Simulation summary

r2SCAN+rVV10 with HSE06 band edges predicts that cubic GaP(110) grown on tetragonal RbAgO(110) has a valence offset (film less substrate) of -0.0206 eV and a conduction offset (film less substrate) of -0.689 eV.
r2SCAN+rVV10 with HSE06 band edges gives tetragonal Ba₄Sb₂O(001) grown on monoclinic BiVO₄(010) a valence offset (film less substrate) of 3.14 eV and a conduction offset (film less substrate) of 0.957 eV.
r2SCAN+rVV10 with HSE06 band edges gives orthorhombic BaZnF₄(110) grown on trigonal ThCu₂P₂(101̄1) a valence offset (film less substrate) of -4.78 eV and a conduction offset (film less substrate) of 2.04 eV.
r2SCAN+rVV10 with HSE06 band edges gives cubic InP(110) grown on orthorhombic Sb₂Se₃(100) a valence offset (film less substrate) of 0.683 eV and a conduction offset (film less substrate) of 0.724 eV.
r2SCAN+rVV10 with HSE06 band edges predicts that P2/c ZnWO4(110) on P3121 AlAsO4(01-12), fit 3 has a valence offset (film less substrate) of 0.530 eV and a conduction offset (film less substrate) of -1.35 eV.
r2SCAN+rVV10 with HSE06 band edges gives tetragonal SrO₂(001) grown on rhombohedral Al₂O₃(0001), lattice match 2 a valence offset (film less substrate) of 1.83 eV and a conduction offset (film less substrate) of -1.66 eV.
r2SCAN+rVV10 with HSE06 band edges gives P-62m SrP(10-10) on Fm-3m AgCl(100) a valence offset (film less substrate) of 2.19 eV and a conduction offset (film less substrate) of 0.968 eV.
r2SCAN+rVV10 with HSE06 band edges gives orthorhombic YCuS₂(100) grown on cubic TiPtSn(100) a valence offset (film less substrate) of -1.05 eV and a conduction offset (film less substrate) of 0.398 eV.
r2SCAN+rVV10 with HSE06 band edges predicts that tetragonal CuInSe₂(101) grown on rhombohedral Al₂O₃(011̄2) has a valence offset (film less substrate) of 3.00 eV and a conduction offset (film less substrate) of -4.45 eV.
r2SCAN+rVV10 with HSE06 band edges predicts that Fm-3m CdF2(111) on P42/mnm TiO2(110), fit 2 has a valence offset (film less substrate) of -1.51 eV and a conduction offset (film less substrate) of 0.341 eV.
r2SCAN+rVV10 with HSE06 band edges gives tetragonal CuAlSe₂(101) grown on tetragonal K₂HgO₂(001) a valence offset (film less substrate) of -1.52 eV and a conduction offset (film less substrate) of -2.50 eV.
r2SCAN+rVV10 with HSE06 band edges predicts that perovskite YCrO₃(100) grown on rhombohedral LaSb₅O₁₂(101̄4) has a valence offset (film less substrate) of 1.50 eV and a conduction offset (film less substrate) of 1.23 eV.
r2SCAN+rVV10 with HSE06 band edges gives I4/mmm BaO2(110) on P4/nmm LaOBr(001), fit 2 a valence offset (film less substrate) of 2.94 eV and a conduction offset (film less substrate) of 1.77 eV.
r2SCAN+rVV10 with HSE06 band edges predicts that P212121 BaSiO3(001) on R-3c RhF3(11-20) has a valence offset (film less substrate) of -0.404 eV and a conduction offset (film less substrate) of 2.85 eV.
r2SCAN+rVV10 with HSE06 band edges predicts that Pnma SrCaSn(100) on I-42d CuGaS2(103) has a valence offset (film less substrate) of 0.463 eV and a conduction offset (film less substrate) of -1.10 eV.
r2SCAN+rVV10 with HSE06 band edges predicts that perovskite GdGaO₃(001) grown on trigonal CaMg₂Bi₂(011̄1), lattice match 2 (remark: 4f levels left out) has a valence offset (film less substrate) of -4.30 eV and a conduction offset (film less substrate) of 0.953 eV.
r2SCAN+rVV10 with HSE06 band edges gives tetragonal MgF₂(101) grown on orthorhombic As₂SO₆(001) a valence offset (film less substrate) of -2.18 eV and a conduction offset (film less substrate) of 1.73 eV.
r2SCAN+rVV10 with HSE06 band edges gives cubic AlP(110) grown on monoclinic Ta₂O₅(100) a valence offset (film less substrate) of 2.30 eV and a conduction offset (film less substrate) of -0.124 eV.
r2SCAN+rVV10 with HSE06 band edges gives tetragonal PbClF(001) grown on cubic InSb(100) a valence offset (film less substrate) of -3.80 eV and a conduction offset (film less substrate) of 0.273 eV.
r2SCAN+rVV10 with HSE06 band edges gives P63/mmc WSe2(0001) on Pnma SrZnO2(001) a valence offset (film less substrate) of 1.25 eV and a conduction offset (film less substrate) of -1.19 eV.
r2SCAN+rVV10 with HSE06 band edges gives cubic PbS(100) grown on SiC(110) [F4̄3m] a valence offset (film less substrate) of 1.01 eV and a conduction offset (film less substrate) of -0.774 eV.
r2SCAN+rVV10 with HSE06 band edges predicts that rhombohedral CdCN₂(011̄2) grown on trigonal SrZn₂P₂(0001) has a valence offset (film less substrate) of -1.12 eV and a conduction offset (film less substrate) of 1.03 eV.
r2SCAN+rVV10 with HSE06 band edges predicts that rhombohedral YI₃(0001) grown on tetragonal TmOI(001) (remark: 4f levels left out) has a valence offset (film less substrate) of -0.218 eV and a conduction offset (film less substrate) of -0.851 eV.
r2SCAN+rVV10 with HSE06 band edges predicts that monoclinic As₂Te₃(100) grown on orthorhombic BaTiO₃(100) has a valence offset (film less substrate) of 2.10 eV and a conduction offset (film less substrate) of -0.747 eV.
r2SCAN+rVV10 with HSE06 band edges predicts that wurtzite-stannite Cu₂MgSiSe₄(010) grown on hexagonal LaBr₃(101̄0) has a valence offset (film less substrate) of 2.05 eV and a conduction offset (film less substrate) of -0.241 eV.
r2SCAN+rVV10 with HSE06 band edges predicts that tetragonal CdAs₂(110) grown on tetragonal BaTiO₃(210) has a valence offset (film less substrate) of 2.35 eV and a conduction offset (film less substrate) of -0.0291 eV.
r2SCAN+rVV10 with HSE06 band edges gives antifluorite Na₂O(110) grown on tetragonal CaMoO₄(001), lattice match 3 a valence offset (film less substrate) of 2.32 eV and a conduction offset (film less substrate) of 1.09 eV.
r2SCAN+rVV10 with HSE06 band edges gives rhombohedral NaHoS₂(101̄4) grown on cubic BaSnO₃(100) (remark: 4f levels left out) a valence offset (film less substrate) of 1.89 eV and a conduction offset (film less substrate) of 2.42 eV.
r2SCAN+rVV10 with HSE06 band edges predicts that hexagonal ZnO(112̄0) grown on monoclinic BiO₂(100) has a valence offset (film less substrate) of 0.594 eV and a conduction offset (film less substrate) of 0.806 eV.
r2SCAN+rVV10 with HSE06 band edges gives Ia-3d Y3Al5O12(110) on F-43m AlSb(110) a valence offset (film less substrate) of -3.82 eV and a conduction offset (film less substrate) of 0.870 eV.
r2SCAN+rVV10 with HSE06 band edges predicts that tetragonal CdZnTe₂(001) [zincblende (100)] grown on anti-bixbyite Mg₃P₂(100) has a valence offset (film less substrate) of 0.449 eV and a conduction offset (film less substrate) of -0.253 eV.
r2SCAN+rVV10 with HSE06 band edges predicts that tetragonal GeO₂(101) grown on orthorhombic AlGaN₂(010) [wurtzite (10-10)] has a valence offset (film less substrate) of -1.37 eV and a conduction offset (film less substrate) of -2.00 eV.